First-principles data

compound	space group	case	method	remark	result
BiCu4O4	P4/mmm	-	r²SCAN+rVV10	-	mass per unit volume 8.14 g/cm³; signed distance to the hull of all other phases (positive above) 82 meV per atom; atomization energy per atom 4.13 eV atom⁻¹; density of states at the Fermi level 0.16 per eV per atom
Pd2CoIn	I4/mmm	(310) surface	DFT (PBEsol)	-	WF 4.54 eV
Zr3Os3BeSi2	P-62m	-	r2SCAN meta-GGA	-	formation enthalpy -0.84 eV atom⁻¹
cubic LuO6Sc3	Ia-3, #206	-	r2SCAN meta-GGA	-	magnetization M 0.00 Bohr magnetons per atom
monoclinic CoGe2Ni2	C2/m, #12	-	r2SCAN meta-GGA	-	formation enthalpy -0.07 eV atom⁻¹
rhombohedral PbPo2Sn	R-3m, #166	-	r²SCAN+rVV10	-	formation enthalpy -0.23 eV atom⁻¹
rhombohedral Cs6Fe9O16	R32, #155	-	r²SCAN+U	the magnetic order is undecided	largest local moment 3.66 μ_B; magnetic polarization J 0.08 T; energy of the lowest non-ferromagnetic order relative to the ferromagnetic state -312 meV per magnetic atom
monoclinic F7RuXe	P21/c, #14	transition: Néel	r²SCAN+rVV10 fit to orders	-	mean-field Néel temperature T_N from energy mapping 6.0 K; Weiss temperature θ from a fit to spin-configuration energies -7 K; magnon band width W_mag (fit to spin configurations) 1 meV; magnon velocity from energy mapping 0.70 km/s
monoclinic C3Ca2Mn2	C2/m, #12	-	r2SCAN meta-GGA	-	mass per unit volume 4.07 g/cm³; signed distance to the hull of all other phases (positive above) 109 meV per atom; atomization energy per atom 4.87 eV atom⁻¹; density of states at the Fermi level 0.34 per eV per atom
tetragonal tantalum borate	I41/a, #88	-	HSE06 hybrid DFT	-	elastic modulus E at the HSE06 level 424 GPa; G_HSE06 165 GPa; bulk modulus of elasticity 330 GPa
Sn3Se7	P-1	-	r²SCAN+rVV10	-	cell volume per atom 26.9 Å3/atom
tetragonal Ge2Zr3	P4/mbm, #127	-	r2SCAN meta-GGA	-	bulk modulus K 131 GPa